1. TiMoCN (space group P4/mmm, No. 123), using the TiZrCN cell parameters: DFT (LDA) density of states N(E) averaged over approximately E$_F$ ± 0.2 eV 0.583 states/eV per atom, average band velocity magnitude at E$_F$ 5.528 10⁵ m/s
2. Cd$_3$Sn$_2$Se$_2$Te$_3$ (space group C2/m, No. 12), (001) in-plane biaxial strain of -0.75%: HISS density of states N(E) averaged over approximately E$_F$ ± 0.2 eV 0.034 states/eV per atom
3. Cr3NbZr2N6 (space group P3m1): PET-OMat-S (machine-learned potential) volume per atom 10.3 Å^3/atom
4. C$_8$H$_8$OS$_2$ (space group P$\bar{1}$, No. 2), (001) in-plane biaxial strain of +1.5%, no out-of-plane cell relaxation: rVV10 strain energy E$_s$ 0.320 meV per atom, average of the two in-plane principal stresses (tension taken as positive) 0.388 GPa
5. C10H8Br2Cl2Sb2Pt (space group P-1): HSE06+D3(BJ) volume per atom 14.2 Å^3/atom
6. tetragonal InTe (space group I4/mcm): DFT (r2SCAN) photon energy at which the absorption coefficient reaches 10 μm⁻¹ 1.883 eV, reflectance (589 nm) 42.82 %, refractive index at 589 nm 4.638, extinction coefficient k at 589 nm 0.810, refractive index at 193 nm 1.060, extinction coefficient k at 193 nm 2.167
7. AgRa$_2$ReO$_6$ (space group Fm$\bar{3}$m, No. 225): DFT (r2SCAN) formation energy from the elements -2.14 eV per atom
8. V4Cd5O12 (space group C2/c), on the lattice of V4Mn5O12: mBEEF net magnetization 0.29 μ_B/atom